{"compound": "Hf2CN", "space_group": "R-3m, no. 166", "system": "P dopant on a C site, 6.25% P", "method": "DFT-PBEsol", "average DOS within approximately ±0.4 eV of the Fermi level [states/eV per atom]": 0.216}
{"compound": "rock-salt hafnium nitride", "method": "DFT (r2SCAN)", "average DOS within approximately ±0.4 eV of the Fermi level [states/eV per atom]": 0.278}
{"compound": "ordered HfS0.5Se0.5Te", "space_group": "Cm, no. 8", "method": "PBE+D3(BJ)", "average DOS within approximately ±0.4 eV of the Fermi level [states/eV per atom]": 0.184}
{"compound": "ZrTiInC", "space_group": "P-6m2", "method": "DFT-PBEsol", "average DOS within approximately ±0.4 eV of the Fermi level [states/eV per atom]": 0.366}
{"compound": "CuAl4", "space_group": "I4/mmm", "system": "Ni substituting for Cu, 1 in 5", "method": "DFT-PBE", "average DOS within approximately ±0.4 eV of the Fermi level [states/eV per atom]": 0.329}
{"compound": "vanadium(III) oxychloride", "system": "neutral vacancy on the O sublattice in a sheet, 24-atom cell", "method": "DFT (r2SCAN)", "average DOS within approximately ±0.4 eV of the Fermi level [states/eV per atom]": 0.454, "spin polarization near the Fermi level [%]": 99.73, "net magnetic moment of the simulation cell (spin only) [Bohr magnetons]": 16, "maximum local spin moment [Bohr magnetons]": 1.583}
{"compound": "Al5Ta3", "space_group": "P4/mmm, no. 123", "system": "Ge dopant on an Al site (next to 6 Al and 6 Ta), 1 in 20", "method": "DFT (LDA)", "average DOS within approximately ±0.4 eV of the Fermi level [states/eV per atom]": 0.475}
{"compound": "α-manganese telluride(11-20) surface", "system": "6.3 Å film", "method": "DFT-PBE", "remark": "not the ground state", "average DOS within approximately ±0.4 eV of the Fermi level [states/eV per atom]": 0.669, "spin polarization near the Fermi level [%]": -6.12, "maximum local spin moment [Bohr magnetons]": 3.993}
{"compound": "Ta2NbTi2C5", "space_group": "C2/m, no. 12", "method": "DFT-PBEsol", "average DOS within approximately ±0.4 eV of the Fermi level [states/eV per atom]": 0.316}
{"compound": "Pt", "space_group": "Fm-3m", "system": "neutral Pt interstitial, 27-atom cell", "method": "DFT-PBE", "average DOS within approximately ±0.4 eV of the Fermi level [states/eV per atom]": 1.405}
{"compound": "RuZrSrBaO6", "space_group": "Pmmm, no. 47", "method": "DFT-PBEsol", "remark": "doubtful", "average DOS within approximately ±0.4 eV of the Fermi level [states/eV per atom]": 0.372, "maximum local spin moment [Bohr magnetons]": 0.547}
{"compound": "Zr4Co7Si6", "space_group": "Im-3m", "method": "DFT-PBEsol", "average DOS within approximately ±0.4 eV of the Fermi level [states/eV per atom]": 0.386, "G_VRH [GPa]": 124.8, "modulus of elasticity (Hill average) [GPa]": 308.7, "single-crystal elastic constant C11 [GPa]": 324.2, "single-crystal elastic constant C12 [GPa]": 131.3, "single-crystal elastic constant C44 [GPa]": 148.3}